Computed values

formula	symmetry	case	functional	remark	result
AmSb	R-3m, rhombohedral	Ga dopant on a Sb site, 1 out of 14	LDA	-	net spin moment of the cell 0.000 μB; largest spin moment on one atom 6.161 μB
NbInO₄	P2/c, monoclinic	Ge dopant on a Nb site, 1 out of 4	PBEsol	-	net spin moment of the cell 1 μB; largest spin moment on one atom 0.248 μB
CuUPO	P4/nmm, tetragonal	Ni dopant on a Cu site, 1 out of 8	HSE06	-	net spin moment of the cell 15.98 μB; largest spin moment on one atom 1.683 μB
double perovskite WCdBa₂O₆	-	Li dopant on a Cd site, 1 out of 4	LDA	doubtful: the moment doesn't fit the electron count, so bands are partly filled on this k-mesh	net spin moment of the cell 0.820 μB; largest spin moment on one atom 0.031 μB
ordered Mg₀.₁₂₅Zn₀.₈₇₅O	Cm, monoclinic	neutral Zn monovacancy (site 1 of 5), 32-atom supercell	PBEsol	doubtful: the moment doesn't fit the electron count, so bands are partly filled on this k-mesh	net spin moment of the cell 1.658 μB; largest spin moment on one atom 0.270 μB
Ba4SeTe3	Cmmm	neutral Te vacancy (site 2 of 2), 32-atom cell	HSE06	-	net spin moment of the cell 2 μB; largest spin moment on one atom 0.019 μB
SnMgRbCs	Amm2, orthorhombic	neutral antisite Mg on the Sn sublattice (site 1 of 2), 32-atom supercell	PBEsol	doubtful: the moment doesn't fit the electron count, so bands are partly filled on this k-mesh	net spin moment of the cell 1.583 μB; largest spin moment on one atom 0.137 μB
Sc₅NCl₈	C2/m, monoclinic	neutral Sc monovacancy (12-fold site), 28-atom supercell	BEEF-vdW	doubtful: the moment doesn't fit the electron count, so bands are partly filled on this k-mesh	net spin moment of the cell 0.692 μB; largest spin moment on one atom 0.108 μB
Zr₃GeO₈	I-42m, tetragonal	La dopant on a Zr site (4-fold site), 1 out of 6	LDA	-	net spin moment of the cell 0.949 μB; largest spin moment on one atom 0.100 μB
ordered In₀.₃₇₅Ga₀.₁₂₅Al₀.₅N	P3m1, trigonal	neutral Al monovacancy (site 2 of 4), 48-atom supercell	r2SCAN+D4	doubtful: the moment doesn't fit the electron count, so bands are partly filled on this k-mesh	net spin moment of the cell 2.83 μB; largest spin moment on one atom 0.603 μB
CrPd14Ga	P4/mmm	neutral Pd vacancy (site 2 of 5), 32-atom cell	r²SCAN	doubtful	net spin moment of the cell 4.612 μB
MoZnO₄	P2/c, monoclinic	Fe dopant on a Zn site, 1 out of 4	mBEEF	-	net spin moment of the cell 4 μB; largest spin moment on one atom 3.645 μB
SiO₂	C2/c, monoclinic	Ir dopant on a Si site (site 2 of 2), 1 out of 18	PBEsol	-	net spin moment of the cell 1 μB; largest spin moment on one atom 0.366 μB
Al₃NiFe₂	P4/mmm, tetragonal	Pb dopant on an Al site (next to 6 Al and 8 Fe), 1 out of 12	r²SCAN	doubtful	net spin moment of the cell 2.665 μB
ZrBaO₃	Imma, orthorhombic	Sc dopant on a Zr site, 1 out of 8	LDA	doubtful	net spin moment of the cell 0.280 μB; largest spin moment on one atom 0.026 μB
NiCo₃La₂Si₄	C222, orthorhombic	Zn dopant on a Co site (site 1 of 3), 1 out of 9	r²SCAN	doubtful	net spin moment of the cell 9.368 μB
Ti3Si5C8	P3m1	P substituting for C (site 2 of 8), 3.12% P	HSE06	doubtful	net spin moment of the cell 0.500 μB; largest spin moment on one atom 0.072 μB
AlCoMn₂	F-43m, cubic	Si dopant on an Al site, 1 out of 8	PBEsol	doubtful	net spin moment of the cell 17 μB; largest spin moment on one atom 2.433 μB
Ag2Cr3TaS8	P2/m	neutral S vacancy (next to 2 Ag and 3 Cr), 28-atom cell	BLYP	not the ground state	net spin moment of the cell 18 μB; largest spin moment on one atom 2.863 μB
CaCs₂Se₂	C2/c, monoclinic	neutral Ca monovacancy, 30-atom supercell	HSE06	doubtful	net spin moment of the cell 2 μB
sanmartinite (WZnO₄)	-	As dopant on a W site, 1 out of 4	PBEsol	-	net spin moment of the cell 1 μB; largest spin moment on one atom 0.218 μB
GaMg₂PN₄	Pmn2₁, orthorhombic	Cu dopant on a Mg site, doped with 12.5% copper	PBEsol	-	net spin moment of the cell 1 μB; largest spin moment on one atom 0.386 μB
SnNiCu₂O₄	P2/m, monoclinic	Zn dopant on a Cu site (site 1 of 2), 1 out of 8	PBEsol	doubtful: the moment doesn't fit the electron count, so bands are partly filled on this k-mesh	net spin moment of the cell 7.722 μB; largest spin moment on one atom 1.500 μB
ordered CdS₀.₁Se₀.₅Te₀.₄	P1, triclinic	As dopant on a Te site (site 1 of 4), 1 out of 8	PBEsol	doubtful: the moment doesn't fit the electron count, so bands are partly filled on this k-mesh	net spin moment of the cell 0.554 μB; largest spin moment on one atom 0.133 μB
VAg₃Se₄	P-43m, cubic	neutral antisite vanadium on the Ag sublattice, 32-atom supercell	r2SCAN+D3(BJ)-ATM	-	net spin moment of the cell 4 μB; largest spin moment on one atom 1.778 μB
wurtzite-stannite Cu2ZnGeS4	Pmn21	Ir substituting for Ge, 1 in 4	r2SCAN+D3(BJ)-ATM	-	net spin moment of the cell 0.926 μB; largest spin moment on one atom 0.342 μB
Mo₃RbS₃	P6₃/m, hexagonal	Mn dopant on a Mo site, doped with 16.7% manganese	BLYP	doubtful: the moment doesn't fit the electron count, so bands are partly filled on this k-mesh	net spin moment of the cell 1.328 μB; largest spin moment on one atom 1.720 μB
cotunnite HfO₂	-	Cu dopant on a Hf site, 1 out of 16	PBEsol	-	net spin moment of the cell 1.056 μB; largest spin moment on one atom 0.536 μB
NiBF₅	C2/c, monoclinic	S dopant on a F site (site 1 of 3), 1 out of 20	PBEsol	not the ground state	net spin moment of the cell 9 μB; largest spin moment on one atom 1.695 μB
Co₂BaS₃	Cmcm, orthorhombic	As dopant on a S site (4-fold site), 1 out of 12	HSE06	doubtful: the result may owe much to the strain of another method's geometry	net spin moment of the cell 19 μB; largest spin moment on one atom 2.320 μB
ZnO₂	Pa-3, cubic	Cu dopant on a Zn site, 1 out of 16	r2SCAN+D4	-	net spin moment of the cell 1 μB; largest spin moment on one atom 0.601 μB
Sr₂AsCl	R-3m, rhombohedral	neutral As interstitial, 28-atom supercell	r²SCAN	-	net spin moment of the cell 1 μB; largest spin moment on one atom 0.193 μB